Simulation summary

We ran DD-PBE0 on HSE06 geometries on a zinc vacancy (VZn) in zinc oxide (ZnO) (charge +1, spin 3/2, about C3v symmetry, nucleus: Zn with 4 O at 1.94 to 2.01 Å, 2.01 Å from the atom with the most spin, mean of 3 alike) and found that its quadrupole coupling eQVzz/h of ⁶⁷Zn is 17.5 MHz and its net spin on the atom (in its Voronoi cell) is 0.009 electrons.

We ran r2SCAN on HSE06 geometries on silver on the gallium site (AgGa) in IGZO (InGaZnO4) (space group P2/m) (Ga and Zn ordered in rows, charge -1, spin 1/2, about Cs symmetry, nucleus: Zn with 5 O at 2.00 to 2.13 Å, 3.12 Å from the atom with the most spin, mean of 2 alike) and found that its quadrupole coupling eQVzz/h of ⁶⁷Zn is -10.5 MHz and its net spin on the atom (in its Voronoi cell) is -0.001 electrons.